Simulation summary

- substrate-free HfO2 film 5 cation layers thick, cut parallel to the (111) plane of the monoclinic P21/c crystal, 2×1 cell, bare: r2SCAN+rVV10 (remark: not checked against measurements) σ_surf along the 14.52 Å cell vector (tension-positive convention) 4.85 N/m, diagonal component of the surface stress tensor perpendicular to the 14.52 Å lattice vector (tension taken as positive) 2.10 N/m, shear surface stress abs(f12) (axis 1 along the 14.52 Å lattice vector) 1.45 N/m